tetragonal Pd2OCl2 (I4_1/amd), element: O, hole: whole by r²SCAN, with a whole hole → O K-edge energy at the first inflection point (full core hole) 530.8 eV, energy of the first absorption maximum at the oxygen K edge in the full-core-hole (FCH) approximation 531.2 eV, cross-section σ at the first oxygen K-edge NEXAFS peak with a full 1s hole 2.037 Mb, O K-edge XANES main peak position with a full core hole 531.2 eV